First-principles data

| Compound | Space group | System | Method | Remark | Result |
|---|---|---|---|---|---|
| fourth transition state in the aqueous cleavage of the Si-N bond of SiF₃-N(SiH₃)₂ (a cluster model of silicon nitride) by HF | - | 4 further explicit waters, etchant at 1 mol/L, associative path; at this point: Si-N breaks | B3LYP-D4/C-PCM | - | silicon–nitrogen separation along the bond to the leaving group 3.152 Å; imaginary frequency magnitude 57 1/cm |
| amorphous In-Ga oxide (In:Ga = 1:1) | - | O atom (bonded to 3 In and 1 Ga at 1.85 to 2.42 Å), defect-free, quenched sample 5 | LAK on r2SCAN geometries | such values missed their lab check; a learned potential made the glass | ¹⁷O quadrupole coupling constant (C_Q) -2.05 MHz |
| the reaction Ti(N(CH3)2)2Cl2* → Ti(N(CH3)2)2Cl* + Cl* on Al-terminated Al3Ti(110) precovered with 2.9 N(CH3)2 per nm² | - | 1.4 nm² cell | RPBE//rev-vdW-DF2 | the layer rearranges into a higher form than its reference, and a lower one may exist; the barrier may be too high, as the path starts above the reactants' lowest state; the program warned about an electronic state; the reactant is unbound in this method, so this means little | reaction barrier measured from the adsorbed reactant 0.75 eV |
| gaseous Ga(iPr) | - | name: isopropylgallium | G0W0@ωB97X-D3(BJ)//ωB97X-D3(BJ) | not checked against measurements | ionisation energy of occupied level 8, counted from the highest, degenerate levels grouped 18.8 eV; ionisation energy of occupied level 9, counted from the highest, degenerate levels grouped 22.2 eV; ionisation energy of occupied level 10, counted from the highest, degenerate levels grouped 24.8 eV; ionisation energy of occupied level 11, counted from the highest, degenerate levels grouped 25.2 eV; ionisation energy of occupied level 12, counted from the highest, degenerate levels grouped 25.8 eV |
| InGaZnO4 | P2/m | N on O's site next to a vacancy of In, Ga and Zn ordered in rows, charge +1, C1 symmetry, local vibrational mode: the 2nd highest of 3 found about its light atoms, an asymmetric O-N-O stretch | r2SCAN | its lab check passed, but had no case like this; the defect has a further local mode, which wasn't calculated | harmonic vibrational frequency 811 1/cm; harmonic frequency ω with nitrogen-15 substituted for the defect's nitrogen-14 atom 796 1/cm |
| the reaction Cu(acac)2* → Cu(acac)* + acac* on Al-terminated θ-CuAl2(001) precovered with 3.8 CH3 per nm² | - | 1.83 nm² cell, acac: acetylacetonate | optB88-vdW//rev-vdW-DF2 | the same calculation in rev-vdW-DF2 missed its lab check on clean surfaces' barriers; the surface itself rearranges; the search may have missed a lower arrangement of the layer; the clean surface's value is doubtful | transition-state destabilisation relative to the clean surface, both energies referenced to the gas (positive = less stable) 0.02 eV |
| amorphous In-Zn oxide (In:Zn = 1:3) | - | In atom (with a share of the trapped electrons; neighbours O at 2.13, 2.20, 2.22 and 2.29 Å; nearest metal In at 2.85 Å; 2.49 Å from the defect) at interstitial H (charge -1; as a hydroxyl; nearest metals Zn at 2.5 Å, In at 2.5 Å, Zn at 2.6 Å, In at 2.7 Å and Zn at 2.7 Å) | HSE06 ΔSCF on r2SCAN geometries | not checked against measurements; a learned potential made the glass; it may ionize in a larger cell; metals trap two of the electrons, and in HSE06 such forms are almost never as stable as charge +1; without the cell's charged background, about 0.2 eV higher per unit of positive charge | In 3d binding energy relative to the average for indium in the defect-free film -0.55 eV |
| a-InGaO (In:Ga = 1:2) | - | O atom (neighbours Ga at 1.88 Å (which has 4 O), Ga at 1.93 Å (4 O), In at 2.12 Å (6 O); 2.1 Å from the defect) at an O vacancy (charge +2; the missing O was bonded to 3 In and 1 Ga; nearest metals Ga at 2.3 Å, In at 2.3 Å, In at 2.4 Å, In at 2.7 Å and Ga at 2.9 Å) | r2SCAN with a full core hole | such values missed their lab check; a learned potential made the glass | O K-edge absorption onset shift relative to the same atom without the defect -0.23 eV; defect-induced shift of the same atom's O K-edge absorption centroid -0.25 eV |
| bare Al(111) surface | - | ordered monolayer of the thiol C4H10S (R-SH → RS* + ½ H2, R = butyl), 4.84 molecules/nm², 1 per cell | rev-vdW-DF2 | not checked against measurements | substrate workfunction (WF) before SAM deposition 4.29 eV |
| an In dangling bond (backed by two As and one O) near the interface of HfO2 on In-terminated InAs(001) | - | 0.3 Å into the InAs from interface 1, the upper cation-terminated (001) face of InAs against HfO2, total charge 0, reaction: In• + HCl → In-Cl + H | r2SCAN+rVV10 | one path at one site in one model; not checked against measurements | reaction energy for infinitely separated reactants and products 0.76 eV |
| OH-covered monoclinic HfO₂(1̄11) (2.3 terminal OH nm⁻², 2.3 bridging OH nm⁻²) | - | band of the rock of CH3 bonded to Si (the 3rd highest in wavenumber of 3 such; one mode per cell) at the reacting site after the step O-H* + SiMe3Cl → O-SiMe3* + HCl, cell area 1.3 nm² | r2SCAN+rVV10 | such values missed their lab check in r2SCAN+rVV10; the product may have lower forms | harmonic frequency 671 1/cm; harmonic band position after H → D exchange 504 1/cm |
| Co_3 cluster on β-Si₃N₄(101̄0) with 4.5 NH₂ and 4.5 NH groups per nm² | - | most stable of the structures adsorbed flat | r2SCAN+rVV10 | may include a change of the surface itself; an atom lies within the surface; the flat form isn't level | minimum intra-cluster Co-Co bond length 2.26 Å; min. distance to a surface nitrogen atom 2.01 Å; total Bader charge of the cluster 0.33 e; Σm_Hirshfeld over the cluster atoms (spin only) 5.1 μ_B; cluster–support adhesion energy, E_adh (gas-phase cluster fixed in the adsorbed geometry as reference, positive for binding) 2.93 eV |
| one In adatom on Si(111):Cl (one Cl on each surface Si) | - | - | transition-state theory on PBEsol with r2SCAN+rVV10's prefactor | the same calculation in r2SCAN+rVV10 missed its lab check on barriers; only a scale, as the barrier is under 3 kT | per-path rate constant for hopping in the lowest-barrier direction at 250 °C 6.8e+10 s⁻¹; per-path rate constant for hopping in the lowest-barrier direction at 400 °C 1.3e+11 s⁻¹ |
| gaseous Si(NMe2)(OEt) | - | name: (dimethylamido)(ethoxo)silicon | binary-encounter-Bethe (BEB) theory on G0W0 levels//ωB97X-D3(BJ) | not checked against measurements | energy of the electron-impact ionisation cross-section maximum 73 eV |
| GeS₂ (amorphous) | - | one H2O molecule, at the minimum-energy site of one simulation cell, centre 2.44 Å from the closest atom of the guest-free glass, closest contact O···Ge = 1.91 Å | r2SCAN+rVV10 | not checked against measurements; a learned potential made the glass; bonds of the glass change | ΔE_sol (free gas → dissolved state, negative if exothermic) -0.64 eV; ZPE term in the dissolution energy 0.05 eV |
| complex of hydrogen with silicon-site boron close to where SiO₂ meets (001)-oriented Si | - | in the silicon, 7.8 Å away from interface 1 | HISS | one site in one model; not checked against measurements | energy of the passivation reaction with respect to free H₂ molecules, for a Fermi level at the center of the Si bandgap (negative values exothermic) 0.36 eV |
| a-InGaZnO (In:Ga:Zn = 2:1:3) | - | 19 O atoms (those within 4 Å of the defect) at an O vacancy holding two H (charge 0; as two H on metals; the missing O was bonded to 3 In and 1 Zn; nearest metals In at 2.0 Å, In at 2.1 Å, Zn at 2.5 Å, In at 2.6 Å and Zn at 3.2 Å) | r2SCAN | not checked against measurements; a learned potential made the glass | mean O 1s ΔBE (initial state, same atoms, defective minus defect-free) 0.07 eV |
| alpha-quartz SiO2 | P3221 | Al on Si's site next to Ga on Si's site, charge -1, spin 1/2, about C1 symmetry, nucleus: Si with 4 O at 1.58 to 1.63 Å, 3.67 Å from the atom with the most spin | r2SCAN on HSE06 geometries | the isotropic part lacks core polarization | isotropic ²⁹Si hyperfine parameter A_iso 1.62 MHz; silicon-29 dipolar hyperfine coupling constant (A∥ − A_iso)/2 -0.28 MHz |
| 7 atomic layers of N-terminated rocksalt TiN(111) sandwiched between C40 NbSi₂(0001) electrodes | - | bottom layer first, near-coincidence cell with 3, 7 and 3 surface unit cells, strain no more than 3.3%, twist angles between neighbouring crystals' close-packed directions θ1 = 17°, θ2 = 17° | RPBE | the same calculation in r2SCAN missed its lab check; an idealized interface | W_adh (lower NbSi₂/TiN interface) 2.06 J/m2 |
| reaction Ti(CH3)2Cp2* + H* → Ti(CH3)Cp2* + CH4* on Si-terminated C54-TiSi2(111) precovered with 13.2 H per nm² | - | surface cell area 1.82 nm² | RPBE//rev-vdW-DF2 | the layer has a lower arrangement that the search missed; the surface itself rearranges; the search may have missed a lower arrangement of the layer; may include a further rebuilding of the surface; only an estimate, as no saddle converged; the clean surface's cell may differ in width | transition-state destabilisation relative to the clean surface, both energies referenced to the gas (positive = less stable) 0.14 eV |
| reaction Mo(CO)* → Mo* + CO* on Mo/Si-terminated tetragonal MoSi2(110) | - | - | harmonic transition-state theory on optB88-vdW//rev-vdW-DF2 | the same calculation in rev-vdW-DF2 missed its lab check on barriers | log10(k1/s⁻¹), forward step, T = 200 °C 11.9; log10(k1/s⁻¹), forward step, T = 300 °C 12.0; log10(k1/s⁻¹), forward step, T = 400 °C 12.1; log10 of the site-normalized backward rate constant in s⁻¹ at unit coverages, 300 °C 11.1 |
| NbAs | I41md | free-standing 1.13 nm thick (112) film, 10 atomic layers, unlike faces with the top one Nb-terminated, with 3.2 H atoms/nm² adsorbed in an ordered layer on the top face | PBEsol on rescaled r2SCAN geometries | functionals differ widely on its moments | density of states at the Fermi energy per conductor atom 0.624 states/(eV atom) |
| m-HfO₂(010) with TiN(001) top and bottom electrodes | - | N atom (bonded to 6 Ti at 2.02 to 2.15 Å; 3.0 Å from the defect's centre; 2.1 Å into the electrode from the electrode's outer plane) at C on N's site (in the electrode's outer plane) in a stack | r2SCAN ΔSCF | atoms' shifts narrowly missed their lab check; one small model of the interface; the stack has a lower, rebuilt form | N 1s core-electron binding energy (CEBE) from the Fermi level, with one-line calibration to experiment 397.19 eV; ΔEB(N 1s) relative to the electrode-interior average without the defect 0.16 eV |
| dissociation of adsorbed HCOOH into adsorbed CHOH and O on Ir(111) at an EtCp precoverage of 1.9 nm⁻² | - | surface cell area 1.61 nm² | r2SCAN+rVV10//rev-vdW-DF2 | the same calculation in rev-vdW-DF2 missed its lab check on clean surfaces' barriers | reaction barrier measured from the adsorbed reactant 0.66 eV; activation barrier for the back reaction starting from separately adsorbed products 0.63 eV |
| rock salt ZnO with Li on 25% of the cation sites and In on 25% of the cation sites | - | stress-free, one quasi-random Zn24Li12In12O48 cell | PBEsol | not checked against measurements | lattice parameter a 4.347 Å |
| elementary step MoNF₅* + H* → MoNF₄* + HF* on β-Mo₂N(001) with mixed Mo/N termination | - | - | r2SCAN+rVV10//rev-vdW-DF2 | the same calculation in rev-vdW-DF2 missed its lab check; may include the slab's own magnetism; the program warned about an electronic state; the path's real top is probably higher; only an estimate, as no saddle converged | transition-state energy relative to the separately adsorbed reactants 1.44 eV |
| C | Fd-3m | Al on C's site next to S on C's site, charge 0, spin 1/2, about Cs symmetry, nucleus: C with 3 C at 1.48 to 1.55 Å and 1 S at 1.71 Å, 1.71 Å from the atom with the most spin, mean of 2 alike | DD-PBE0 on HSE06 geometries | - | ¹³C isotropic hyperfine parameter a_iso 150 MHz; b(¹³C) (where A∥ = a + 2b) 19.2 MHz; Voronoi atomic spin population ρ 0.176 electrons |
| A-type lanthanum oxide | - | complex formed by hafnium substituting for lanthanum and hafnium substituting for lanthanum, charge -1, spin 1/2, about C1 symmetry, nucleus: Hf with 6 O at 2.10 to 2.17 Å, part of the defect, 3.79 Å from the atom with the most spin | PBEsol on HSE06 geometries | this charge is never the stable one; the cell is far too small for this state; the isotropic part lacks core polarization | A_iso(¹⁷⁷Hf) 16.6 MHz; ¹⁷⁷Hf anisotropic hyperfine parameter b (A∥ = a + 2b) 0.22 MHz |
| the reaction SiHCl3* → SiHCl2* + Cl* on Si-terminated TaSi2(10-12) precovered with 3.9 N(CH3)2 per nm² | - | 1.53 nm² cell | harmonic transition-state theory on optB88-vdW//rev-vdW-DF2 | the same calculation in rev-vdW-DF2 missed its lab check on clean surfaces' barriers; the layer rearranges into a higher form than its reference, and a lower one may exist; the barrier may be too low, as DFT didn't follow the whole path | log10 of the site-normalized backward rate constant in s⁻¹ at unit coverages, 300 °C 4.1 |
| GaN(101̄0) with one F on each top Ga and one H on each top N, after 1.0 N per nm² are each replaced by 3 F | - | reaction N(surface) + 3/2 F2(g) → 3 F(surface) + 1/2 N2(g), 0.99 nm² surface cell | rev-vdW-DF2//r2SCAN+rVV10 | not checked against measurements; a rebuilt layer, which a real surface needn't reach | mean ΔE_rxn from zero up to this coverage -7.88 eV |
| the reaction HCOOH* → HCO* + OH* on Mo(321) precovered with 6.3 Br per nm² | - | 1.11 nm² cell | optB88-vdW//rev-vdW-DF2 | the same calculation in rev-vdW-DF2 missed its lab check on clean surfaces' barriers; any barrier to entering the layer is left out | energy of the activated complex relative to the reactant in the gas phase -0.65 eV |
| ZrN | Fm-3m | Br migration by the interstitial mechanism, at rest Br takes a site of N and pushes that atom out | r2SCAN | not checked against measurements; the small cell strains the interstitial, raising its energy; the small cell strains the saddle, raising its energy | migration energy for three-dimensional diffusion excluding zero-point energy 2.81 eV; activation barrier for 3D migration including zero-point vibrational energy 2.80 eV |